Computed values

| compound | space group | system | method | remark | result |
|---|---|---|---|---|---|
| initial complex of SiHI2CH3 with Al(CH3)3 on the gas-phase ligand-exchange pathway to SiI2(CH3)2 + AlH(CH3)2 | - | singlet state | ωB97M-V//ωB97X-D3(BJ) | not checked against measurements | H(298 K) − ΣH(free reactants, 298 K) -27.6 kJ/mol |
| individual boron atom on otherwise adsorbate-free germanium (100) with rows of buckled dimers forming a p(2×2) structure | - | - | PBEsol | the same calculation in r2SCAN+rVV10 missed its lab check on barriers; the adatom is metastable, as it's lower once it enters or rearranges the surface; it may sink or react before it hops | activation energy for adatom hopping in the second easiest direction 0.612 eV |
| wurtzite ZnO | P63mc | S on O's site next to a vacancy of Zn, charge -2, Cs symmetry, local vibrational mode: the 3rd highest of 4 found about its light atoms, mainly a stretch of Zn-S, in a phonon gap | r²SCAN | its lab check passed, but had no case like this | Δω_harm (³²S → ³⁴S, defect S atom) -3.4 1/cm |
| cubic boron arsenide | F-43m, no. 216 | [100] tensile test at a constant confining pressure of 4 GPa, other stresses relaxed, stress and strain measured from the hydrostatically compressed state | RPBE | - | true tensile stress at 30% strain 51.0 GPa; true tensile stress at 32.5% strain 51.1 GPa; true tensile stress at 35% strain 50.2 GPa; true tensile stress at 37.5% strain 48.5 GPa |